| crystal | symmetry | functional | result |
|---|---|---|---|
| Ga2Sr3O5Cl2 | P212121, orthorhombic | r2SCAN | electron density-of-states effective mass 0.40 m_e; 300 K effective density of conduction-band states N_C 6.3e+18 cm^-3; energy separation between the two lowest conduction bands 1.44 eV; m_h* 14 m_e; hole density-of-states effective mass 10 m_e; valence-band effective DOS at 300 K 8.3e+20 cm^-3 |
| 8H hexagonal barium manganite | - | r²SCAN+U | electron density-of-states effective mass 3.5 m_e; 300 K effective density of conduction-band states N_C 1.7e+20 cm^-3; spacing of the two lowest conduction bands in the spin channel of the CBM 0.00 eV; m_h* 3.4 m_e; hole density-of-states effective mass 3.1 m_e; valence-band effective DOS at 300 K 1.4e+20 cm^-3 |
| Bi3AgTe5 | C2/m, monoclinic | r²SCAN+rVV10 | electron density-of-states effective mass 0.81 m_e; 300 K effective density of conduction-band states N_C 1.8e+19 cm^-3; energy separation between the two lowest conduction bands 0.10 eV; m_h* 0.27 m_e; hole density-of-states effective mass 0.31 m_e; valence-band effective DOS at 300 K 4.4e+18 cm^-3 |
| TlBaBr3 | Cmcm | r²SCAN+rVV10 | electron density-of-states effective mass 0.59 m_e; 300 K effective density of conduction-band states N_C 1.1e+19 cm^-3; energy separation between the two lowest conduction bands 0.61 eV; m_h* 2.1 m_e; hole density-of-states effective mass 1.8 m_e; valence-band effective DOS at 300 K 6e+19 cm^-3 |